compound; symmetry; case; method; electron work function [eV]
TiCoAl(1 0 0) slab; No. 107; 8.5 Å thick film; DFT-LDA; 4.14